First-principles data

r2SCAN molecular dynamics predicts that the recoil ejection of W from the surface of clean W(110) surface after addition of 14.2 H/nm² (kick along the outward normal to the W atom, which has 10 W-W and 3 W-H bonds to the surface and lies 1.10 Å below the highest atom, 0.85 nm² cell at 0 K, one trajectory after a recoil of 11.39 eV) has an atomic-sphere magnetic moment of the W at t = 16.19 fs of 0.00 μB, an atomic-sphere magnetic moment of the W at t = 31.59 fs of 1.42 μB, an atomic-sphere magnetic moment of the W at t = 48.99 fs of 2.13 μB, an atomic-sphere magnetic moment of the W at t = 69.98 fs of 2.71 μB, an atomic-sphere magnetic moment of the W at t = 96.1 fs of 3.53 μB and an atomic-sphere magnetic moment of the W at t = 129.1 fs of 4.03 μB.